Computed values

[DFT (PBE)] Ho2MnSe4 (I-42d): lattice constant a = 9.573 Å, unit cell dimension c = 8.404 Å
[DFT-LDA] Pb4SnS3Te2 (I4mm), +2% uniaxial strain along [110]: elastic strain energy = 4.287 meV/atom, applied uniaxial stress (σ > 0 for tension) = 2.425 GPa